First-principles data

Task: estimate the r²SCAN+rVV10 result for WSnS<sub>4</sub> (space group Cm).
Answer: theoretical electronic band gap 0.00 eV

Task: estimate the HSE06 hybrid DFT result for alpha-Fe<sub>2</sub>O<sub>3</sub> (11-20) (space group R-3c) (9.4 Å film).
Answer: maximum atom-resolved spin moment 4.118 μB